layered hexagonal AlN (flatness imposed) with an P content of 8.33% on the anion sublattice, stress-free, Al48P4N44 cell by r2SCAN+rVV10 (remark: not checked against measurements) => cell length a 3.335 Å, unit-cell parameter c 4.345 Å
Zn/Mo co-doped zinc-blende AlN (25% Zn and 8.33% Mo, as fractions of cation sites), stress-free, one quasi-random Al32Zn12Mo4N48 cell by LDA (remark: not checked against measurements) => cell length a 4.416 Å
In/Y co-doped zinc-blende AlN (16.7% In and 16.7% Y, as fractions of cation sites), stress-free, one quasi-random Al32In8Y8N48 cell by r2SCAN+rVV10 (remark: not checked against measurements) => cell length a 4.608 Å
Sc-doped rocksalt ZnO with Sc on 12.5% of cation sites and charge-compensating cation vacancies on 6.25%, stress-free, one quasi-random Zn39Sc6O48 cell by LDA => cell length a 4.234 Å
layered hexagonal (held flat) AlN with Be on 16.7% of the cation sites and Ge on 16.7% of the cation sites, stress-free, one quasi-random Al32Be8Ge8N48 cell by PBEsol (remark: not checked against measurements) => cell length a 3.228 Å, unit-cell parameter c 4.288 Å
Pca2₁ HfO<sub>2</sub> with 6.25% La on cation sites, compensated by vacancies on 1.56% of O sites, (001) film at 0% biaxial strain, one quasi-random Hf30La2O63 cell by LDA (remark: not checked against measurements) => cell length a 5.211 Å, lattice constant b 5.003 Å, unit-cell parameter c 5.043 Å
Zn<sub>0.67</sub>Mg<sub>0.33</sub>O in the flat-layer P6_3/mmc-type hexagonal structure (planarity imposed), cation sites 8.33% occupied by Sc and 4.17% vacant for charge neutrality, stress-free, one quasi-random Zn26Mg16Sc4O48 cell by r²SCAN (remark: not checked against measurements) => cell length a 3.462 Å, unit-cell parameter c 4.364 Å
layered hexagonal (held flat) ZnO with Ca on 41.7% of the cation sites, stress-free, one quasi-random Zn28Ca20O48 cell by r2SCAN+rVV10 (remark: not checked against measurements) => cell length a 3.637 Å, unit-cell parameter c 4.610 Å